r2SCAN run on InAl(BO3)2 (space group R-3, No. 148) finished: 11 component of the elastic stiffness tensor in Voigt notation = 428 GPa, 12 component of the elastic stiffness tensor in Voigt notation = 145 GPa, 13 component of the elastic stiffness tensor in Voigt notation = 113 GPa, 33 component of the elastic stiffness tensor in Voigt notation = 257 GPa, 44 component of the elastic stiffness tensor in Voigt notation = 87.0 GPa, 14 component of the elastic stiffness tensor in Voigt notation = 22.4 GPa